Simulation summary

PBEsol predicts that La2S2Te (I4/mmm) (at 6 GPa) has a min. optical phonon freq. at Γ (imag. as negative) of 57.03 cm^-1. PBEsol gives alpha-B (R-3m) (+1.5% uniaxial strain along [1-100]) a min. optical phonon freq. at Γ (imag. as negative) of 488.1 cm^-1.